With r2SCAN+rVV10 with independent particles and HSE06's gap, at 589 nm, we obtain for (BrCl)<sub>2</sub>(BrF<sub>3</sub>) (P1, no. 1) a double refraction at 589 nm (if that is longer than the direct-gap wavelength) of 0.954 and a refractive index n at 589 nm (below the direct band gap) of 2.08.
Calculations on Ba2ZrTiO6 (Fm-3m) with r2SCAN meta-GGA yield a clamped-ion dielectric permittivity ε(∞) of 5.13, a minimum optical phonon frequency at q = 0 of 120 cm⁻¹, an ω<sub>max</sub>(Γ) with LO–TO splitting of 779 cm⁻¹ and a mean infrared-active phonon frequency of 122 cm⁻¹.